Simulation summary

Within DFT-PBE, a (0001) film of NbC (about 9 Å thick, with Al for the outermost Nb) is found to have a mean density of states in a window of roughly ±0.2 eV centred on E_F of 0.275 states/eV per atom. cubic K (potassium) (No. 229) was studied in vdW-DF2, where its mean density of states in a window of roughly ±0.2 eV centred on E_F equals 0.686 states/eV per atom and its average electron speed at the Fermi level equals 8.581 10⁵ m/s. The (001) surface of Pd2TeS3 (P21) (18.6 Å film) was studied in DFT-r2SCAN (remark: doubtful: the cells may differ in a second way, such as a distortion that only some of them made, so their differences needn't come from the stated change), where its mean density of states in a window of roughly ±0.2 eV centred on E_F equals 0.326 states/eV per atom. Within DFT-PBEsol, the (010) surface of FeNiB2 (P21/m) (6.0 Å film) (remark: doubtful) is found to have a mean density of states in a window of roughly ±0.2 eV centred on E_F of 0.493 states/eV per atom. Within DFT-PBE, the (110) surface of TiNbSi4 (F222) (4.1 Å film) is found to have a mean density of states in a window of roughly ±0.2 eV centred on E_F of 0.765 states/eV per atom. Within DFT (LDA), MnP-type nickel germanide is found to have a mean density of states in a window of roughly ±0.2 eV centred on E_F of 0.276 states/eV per atom. A (010)-oriented surface of monoclinic IrTiSi2 (No. 11) (4.0 Å thin film) was studied in DFT-r2SCAN, where its mean density of states in a window of roughly ±0.2 eV centred on E_F equals 0.489 states/eV per atom. A (110)-oriented surface of cubic SnAgNi2 (No. 225) (6.5 Å thin film) was studied in DFT-PBEsol, where its mean density of states in a window of roughly ±0.2 eV centred on E_F equals 0.643 states/eV per atom. A (110) slab of ZrSi2 (zirconium disilicide) (thickness t ≈ 7 Å) was studied in DFT-PBEsol (remark: doubtful), where its mean density of states in a window of roughly ±0.2 eV centred on E_F equals 0.404 states/eV per atom. Within DFT-PBEsol, a (110)-oriented surface of cubic PaSO (No. 216) (10.5 Å thin film) is found to have a mean density of states in a window of roughly ±0.2 eV centred on E_F of 1.964 states/eV per atom. Within DFT-PBEsol, a (010) slab of Ba2GeSi (≈8-Å-thick layer, indices in the ordered crystal's lattice basis) is found to have a mean density of states in a window of roughly ±0.2 eV centred on E_F of 0.876 states/eV per atom. A (100)-oriented surface of tetragonal Ni2CaP2 (No. 139) (3.9 Å thin film) was studied in DFT-PBE, where its mean density of states in a window of roughly ±0.2 eV centred on E_F equals 0.301 states/eV per atom. Within DFT-PBEsol, a (100)-oriented surface of tetragonal Al5V2 (No. 127) (4.5 Å thin film) is found to have a mean density of states in a window of roughly ±0.2 eV centred on E_F of 1.406 states/eV per atom. Within DFT-PBE, orthorhombic WVGe2Si2 (No. 65) is found to have a mean density of states in a window of roughly ±0.2 eV centred on E_F of 0.355 states/eV per atom, a modulus of rigidity (Hill average) of 141.0 GPa, a polycrystalline Young's modulus (Hill) of 333.4 GPa, a ν (Hill average) of 0.182, a polycrystalline P-wave velocity of 6.541 km/s and an aggregate shear-wave velocity V_S of 4.079 km/s. Within DFT-r2SCAN, a (101)-oriented surface of tetragonal NiZr2 (No. 140) (4.0 Å thin film) is found to have a mean density of states in a window of roughly ±0.2 eV centred on E_F of 1.051 states/eV per atom. Within DFT-PBEsol, rhombohedral PbTh (No. 166) is found to have a mean density of states in a window of roughly ±0.2 eV centred on E_F of 0.836 states/eV per atom and an average electron speed at the Fermi level of 4.817 10⁵ m/s. A (100)-oriented surface of orthorhombic Pd2MoNbSi2 (No. 31) (7.4 Å thin film) was studied in DFT-PBE, where its mean density of states in a window of roughly ±0.2 eV centred on E_F equals 0.734 states/eV per atom. A (100)-oriented surface of tetragonal CdTi (No. 129) (7.2 Å thin film) was studied in DFT-r2SCAN, where its mean density of states in a window of roughly ±0.2 eV centred on E_F equals 1.186 states/eV per atom. Within DFT-PBEsol, a (100)-oriented surface of tetragonal NbS2 (niobium disulfide) (No. 136) (15.0 Å thin film) is found to have a mean density of states in a window of roughly ±0.2 eV centred on E_F of 0.621 states/eV per atom. Within DFT (LDA), the (010) surface of PtPdSi2 (Pmc21) (18.2 Å film) is found to have a mean density of states in a window of roughly ±0.2 eV centred on E_F of 0.414 states/eV per atom. A (110)-oriented surface of orthorhombic NiCoGeSi (No. 25) (6.7 Å thin film) was studied in DFT-r2SCAN (remark: doubtful: the cell's symmetry or starting geometry may have kept it from a lower structure), where its mean density of states in a window of roughly ±0.2 eV centred on E_F equals 0.662 states/eV per atom. The (0001) surface of MoRu3 (P63/mmc) (12.9 Å film) was studied in DFT-r2SCAN, where its mean density of states in a window of roughly ±0.2 eV centred on E_F equals 0.888 states/eV per atom. Within DFT (LDA), a (100)-oriented surface of β-tin (No. 141) (17.8 Å thin film) (remark: doubtful: the k-mesh, or the interpolation on it, may be too coarse) is found to have a mean density of states in a window of roughly ±0.2 eV centred on E_F of 0.518 states/eV per atom. Within PBE+D3(BJ), an isolated sheet of monoclinic Zr2SSe2Te (No. 6) (1L nanosheet) (remark: doubtful) is found to have a mean density of states in a window of roughly ±0.2 eV centred on E_F of 0.126 states/eV per atom. A (101)-oriented surface of tetragonal Ni2B (dinickel boride) (No. 140) (8.0 Å thin film) was studied in DFT-PBE, where its mean density of states in a window of roughly ±0.2 eV centred on E_F equals 0.625 states/eV per atom. Ni2CuSn (Ama2) was studied in DFT-PBEsol, where its mean density of states in a window of roughly ±0.2 eV centred on E_F equals 0.581 states/eV per atom. A (010)-oriented surface of monoclinic TiAl (titanium aluminide) (No. 12) (4.4 Å thin film) was studied in DFT-PBEsol, where its mean density of states in a window of roughly ±0.2 eV centred on E_F equals 0.930 states/eV per atom. Within DFT-r2SCAN, rhombohedral Ni2Fe3 (No. 166) is found to have a mean density of states in a window of roughly ±0.2 eV centred on E_F of 0.917 states/eV per atom, a spin polarization ratio near the Fermi energy of -70.17 % and a largest atomic spin magnetic moment of 2.908 μB. Experimentally, Fe0.6Ni0.4 (alloy, Fm-3m) has an ordered moment of 2.44 μB (polycrystal, for Fe, 298 K, disordered, neutron scattering). FeB-type titanium monosilicide was studied in RPBE, where its mean density of states in a window of roughly ±0.2 eV centred on E_F equals 0.294 states/eV per atom. Within WC, a (001) slab of TiLiO2 (thickness t ≈ 8 Å) is found to have a mean density of states in a window of roughly ±0.2 eV centred on E_F of 0.232 states/eV per atom. A (110)-oriented surface of L21 InCu2Sc (4.5 Å thin film) was studied in DFT-PBE, where its mean density of states in a window of roughly ±0.2 eV centred on E_F equals 0.652 states/eV per atom. Within DFT-PBE, the (100) surface of CsZr2As2 (I4/mmm) (6.8 Å film) is found to have a mean density of states in a window of roughly ±0.2 eV centred on E_F of 0.643 states/eV per atom.